When a nearest-neighbor Mn_Ga–Ca_Ga pair in gallium nitride GaN (charge 0, spin 3/2, about Cs symmetry, nucleus: Ga with 4 N at 1.94 to 2.03 Å, 3.15 Å from the atom with the most spin) is calculated with HSE06 (remark: the isotropic part lacks core polarization), the smallest-magnitude principal value of the ⁶⁹Ga hyperfine tensor is 15.4 MHz, the intermediate-magnitude principal value of the ⁶⁹Ga hyperfine tensor is 15.4 MHz and the largest-magnitude principal value of the ⁶⁹Ga hyperfine tensor is 18.2 MHz.